- Mo3Nb5 (space group P4/mmm, No. 123), neutral Nb-site vacancy (VNb) (site 2 of 3), 32-atom cell: r2SCAN meta-GGA density of states within about 0.4 eV of the Fermi level 0.898 states/eV per atom